{"compound": "Nb1 O4 W1", "space_group": "P-6m2", "system": "-2% biaxial strain in the (0001) plane", "method": "PBE+D3(BJ)", "volume [Å^3/atom]": 12}
{"compound": "Al2SnO5", "space_group": "Cmcm", "method": "rigid-ion Morse (force field)", "bulk elastic modulus [GPa]": 190}
{"compound": "Ga1 In1 S2", "space_group": "P-6m2", "method": "LDA", "hole effective mass mh* harmonically averaged over directions [m₀]": 0.276}
{"compound": "C5 Ge1 Si5 Sn1", "space_group": "Cm", "system": "+2% biaxial strain in the (001) plane, other dimensions held", "method": "GFN1-xTB (tight binding)", "DOS near EF (about ±0.4 eV) [states/eV per atom]": 0.190}
{"compound": "C1 Si1", "space_group": "P3m1", "system": "at 1.5 GPa", "experimental value": "C1 Si1 (phase not stated) at ambient pressure: electron mass 0.6 m_e", "method": "PBE", "conduction-band effective mass [m₀]": 0.35}
{"compound": "Pb6 Se7 Sn1", "space_group": "R-3", "method": "PBE", "C44 [GPa]": 41.63, "VRH Poisson's ratio": 0.246, "longitudinal acoustic velocity (polycrystalline average) [km/s]": 3.349, "transverse sound velocity vt of the polycrystalline aggregate [km/s]": 1.944, "ΘD (elastic) [K]": 207.3}
{"compound": "Fe2 Ge1 S2 Se1", "space_group": "Pc", "system": "-2.4% uniaxial strain along [001]", "method": "PBEsol", "theoretical Eg (direct) [eV]": 0.337}
{"compound": "Al1 B3 Sb4", "space_group": "P-6m2", "method": "PBE+D3(BJ)", "D_calc [g cm⁻³]": 5.374, "average distance from each atom to its closest neighbor [Å]": 2.343, "a-axis lattice constant [Å]": 3.982, "length of lattice vector c [Å]": 12.29, "average distance from the Sb site to its 3 nearest neighbors [Å]": 2.343}